Simulation summary

Ag2HgGeS2Te2 (C2); DFT (LDA) (remark: doubtful: it includes the strain energy of another functional's geometry); formation energy: -0.16 eV per atom
Cu2ZnSnS4 (I-4), Ru substituting for Sn, 1 in 4; DFT-r2SCAN; lattice constant a: 5.372 Å; lattice constant c: 10.74 Å; mean distance from the doped site to its 4 nearest neighbours: 2.261 Å; change in volume per atom: -2.295 %
titanite-type CaGe2O5 (C2/c), Ta substituting for Ge (6-fold site), 1 in 8; DFT-r2SCAN; substitution energy: -2.61 eV
CaPd2GeSi (P4/nmm), neutral calcium vacancy defect, 30-atom cell; optB88-vdW; density of states within about 0.4 eV of the Fermi level: 0.500 states/eV per atom
Ag2SnSe3 (Fdd2), cadmium substituting for silver (site 1 of 3), 1 in 8; DFT-HSE06 (remark: doubtful: it includes the strain energy of another functional's geometry); substitution energy: -0.27 eV
Ag2CdSnS2Se2 (Fmm2), Br substituting for S, 1 in 8; TPSS (remark: doubtful: it includes the strain energy of another functional's geometry); substitution energy: 0.21 eV
Ca2PN3 (Cmce), (001) surface, 16.8 Å film; AM05; ionization energy: 3.74 eV
Sr2SbBr (I41/amd), (110) slab, 9.2 Å film; DFT-HSE06; theoretical band gap: 1.45 eV
RbKNaReO4 (I-4); DFT (LDA); formation energy: -1.87 eV per atom
NiSi, (001)-cut slab, about 8 Å thick, with Pt for the outermost Ni; DFT-r2SCAN; work function: 4.79 eV
CaRh2GeP (I4mm), (100) slab, 10.1 Å film; r²SCAN+D3(BJ); surface energy: 1.73 J/m²
ordered Mg0.5Cd0.5S0.5Se0.5 (P4/mmm), gold substituting for magnesium, 1 in 8; DFT-PBEsol; lattice constant a: 3.871 Å; lattice constant c: 5.424 Å; mean distance from the doped site to its 6 nearest neighbours: 2.713 Å; change in volume per atom: 0.829 %
ordered Cs0.5K0.5O (C2/c), neutral cesium vacancy defect, 32-atom cell; DFT-PBEsol (remark: doubtful: the cell's symmetry or starting geometry may have kept it from a lower structure); largest spin moment on one atom: 0.094 μB
ordered Ga0.75Al0.25As0.25Sb0.75 (P1), tellurium substituting for antimony (site 2 of 3), 1 in 12; DFT-r2SCAN (remark: doubtful); substitution energy: 0.32 eV
BaScP2O8 (P-3m1), neutral oxygen vacancy defect (3-fold site), 36-atom cell; DFT-r2SCAN; density of states within about 0.4 eV of the Fermi level: 0.541 states/eV per atom
ordered Y3Sc0.5Ga0.5N4 (R-3m), neutral hydrogen in an interstitial position, 48-atom cell; r²SCAN+rVV10; theoretical widest gap near the Fermi level: 0.761 eV; theoretical gap between filled and empty levels: 0.000 eV
Y3PdCu2 (P4/mmm), (110) slab, 4.9 Å film; rVV10; work function: 3.32 eV
AgCoCl3 (Cmc21); r²SCAN+D3(BJ) (remark: not the ground state; doubtful: two programs disagree under rVV10); electron effective mass: 3.30 electron masses
La2ScInO6 (P21/c), (010) slab, 5.7 Å film; DFT-HSE06; theoretical band gap: 4.22 eV
Ta4NbC4 (I4/m); DFT (LDA); density of states within about 0.2 eV of the Fermi level: 0.356 states/eV per atom
A15 V3Ge (Pm-3n), antimony substituting for germanium, 1 in 8; DFT-HSE06; density of states within about 0.4 eV of the Fermi level: 0.812 states/eV per atom
Ba6PdAu2Ag (R3); DFT-r2SCAN; density of states within about 0.4 eV of the Fermi level: 0.691 states/eV per atom
Mg2RhAu (Fm-3m), copper substituting for rhodium, 1 in 8; DFT-r2SCAN; lattice constant a: 6.335 Å; mean distance from the doped site to its 8 nearest neighbours: 2.762 Å; change in volume per atom: 0.561 %
ScRuSi (P-62m), (10-10) surface, 5.9 Å film; PET-MAD-S 1.6 (machine-learned potential); surface energy: 2.30 J/m²